Q: What does DFT-PBE give for Sb on the Nb site (site 2 of 2) in NiFeNb2S2 [Pm] (Sb doping level: 12.5%) (remark: doubtful)?
A: The electronic DOS in a window of about ±0.4 eV centered on the Fermi energy is 0.513 states/eV per atom.

Q: What does DFT (LDA) give for a neutral Ti vacancy defect (site 4 of 4) in Ti2SiGe [P21/m] (supercell of 32 atoms)?
A: The electronic DOS in a window of about ±0.4 eV centered on the Fermi energy is 0.490 states/eV per atom.

Task: estimate the optB88-vdW result for Si on the C site in TiHf2CN2 [P3m1] (1/4 substitution).
Answer: electronic DOS in a window of about ±0.4 eV centered on the Fermi energy 0.298 states/eV per atom

Q: What does DFT-PBE give for a neutral Si vacancy (site 3 of 5) in Ge2Si5C [Pm] (32-atom cell)?
A: The electronic DOS in a window of about ±0.4 eV centered on the Fermi energy is 0.236 states/eV per atom.

Q: What does optB88-vdW give for Sn substituting for Sb (4-fold site) in In3GaAs2Sb2 [Pm] (25% Sn)?
A: The electronic DOS in a window of about ±0.4 eV centered on the Fermi energy is 0.377 states/eV per atom.

Q: What does DFT-PBEsol give for Pb substituting for Sn in Si2GeSn [P3m1] (1 in 9)?
A: The electronic DOS in a window of about ±0.4 eV centered on the Fermi energy is 0.102 states/eV per atom.

Q: What does DFT (LDA) give for a neutral Sb vacancy defect in GST124 [R-3m] (supercell of 28 atoms)?
A: The electronic DOS in a window of about ±0.4 eV centered on the Fermi energy is 0.516 states/eV per atom.

Task: estimate the DFT-PBE result for NbTa5N3 [Cm].
Answer: electronic DOS in a window of about ±0.4 eV centered on the Fermi energy 0.370 states/eV per atom

Q: What does GFN1-xTB (tight binding) give for a neutral C vacancy defect in SnCSi6 [R3m] (supercell of 32 atoms)?
A: The electronic DOS in a window of about ±0.4 eV centered on the Fermi energy is 0.260 states/eV per atom.

Task: estimate the DFT-PBE result for Mn on the Fe site (site 1 of 2) in WFe2 Laves phase (Mn doping level: 12.5%) (remark: doubtful).
Answer: electronic DOS in a window of about ±0.4 eV centered on the Fermi energy 1.117 states/eV per atom, degree of spin polarisation around EF 1.58 %, total spin moment ms of the cell 3.636 Bohr magnetons and maximum site-projected spin moment 1.433 Bohr magnetons

Task: estimate the LAK result for Ir3Y5 [P4/ncc].
Answer: electronic DOS in a window of about ±0.4 eV centered on the Fermi energy 0.615 states/eV per atom

Q: What does DFT-PBEsol give for a neutral Sc-on-As antisite defect in rock-salt scandium arsenide (supercell of 32 atoms)?
A: The electronic DOS in a window of about ±0.4 eV centered on the Fermi energy is 0.338 states/eV per atom.

Task: estimate the PBE+rVV10L result for Zn on the Rh site in Al4RhIr [I4/mmm] (1/4 substitution).
Answer: electronic DOS in a window of about ±0.4 eV centered on the Fermi energy 0.320 states/eV per atom

Q: What does DFT-PBEsol give for Fe2TaSc [Fm-3m] (remark: doubtful: the average over energy may be far from the value at the Fermi level itself, and can even change the other way)?
A: The electronic DOS in a window of about ±0.4 eV centered on the Fermi energy is 0.449 states/eV per atom.

Task: estimate the DFT-PBEsol result for Cu on the Ni site in Ni2Sc [Fd-3m] (1/16 substitution).
Answer: electronic DOS in a window of about ±0.4 eV centered on the Fermi energy 0.765 states/eV per atom

Task: estimate the rVV10 result for P substituting for Se (3-fold site) in GeSc2Se2Te2 [R3m] (1 in 8).
Answer: electronic DOS in a window of about ±0.4 eV centered on the Fermi energy 0.157 states/eV per atom

Q: What does DFT-PBE give for Sn on the Ga site (site 1 of 2) in Bi3Ga2In [P3m1] (Sn doping level: 12.5%)?
A: The electronic DOS in a window of about ±0.4 eV centered on the Fermi energy is 0.185 states/eV per atom.

Q: What does rev-vdW-DF2 give for Sn3GeC4 [Pm]?
A: The electronic DOS in a window of about ±0.4 eV centered on the Fermi energy is 0.123 states/eV per atom.

Task: estimate the DFT-PBE result for Al on the Co site (next to 4 Co, 4 Fe and 4 Ni) in Ni3Co3Fe2 [P-4m2] (Al doping level: 16.7%).
Answer: electronic DOS in a window of about ±0.4 eV centered on the Fermi energy 0.885 states/eV per atom, degree of spin polarisation around EF -44.44 %, total spin moment ms of the cell 21.14 Bohr magnetons and maximum site-projected spin moment 2.698 Bohr magnetons

Task: estimate the DFT-PBE result for Y on the Zr site in Ti2Zr [P6/mmm] (Y doping level: 25%).
Answer: electronic DOS in a window of about ±0.4 eV centered on the Fermi energy 1.093 states/eV per atom

Task: estimate the DFT-PBEsol result for In on the Bi site (site 3 of 3) in Bi3Co [Pnma] (In doping level: 4.17%).
Answer: electronic DOS in a window of about ±0.4 eV centered on the Fermi energy 0.653 states/eV per atom

Q: What does DFT-PBEsol give for a neutral O vacancy defect in Al2Zr4CO [P-3m1] (supercell of 32 atoms)?
A: The electronic DOS in a window of about ±0.4 eV centered on the Fermi energy is 0.530 states/eV per atom.

Q: What does GFN1-xTB (tight binding) give for SnGe5Si2 [R3m]?
A: The electronic DOS in a window of about ±0.4 eV centered on the Fermi energy is 0.100 states/eV per atom.

Q: What does DFT (r2SCAN) give for a neutral Nb-on-Ta antisite defect (site 4 of 5) in NbTa5N6 [Pm] (supercell of 24 atoms)?
A: The electronic DOS in a window of about ±0.4 eV centered on the Fermi energy is 0.104 states/eV per atom.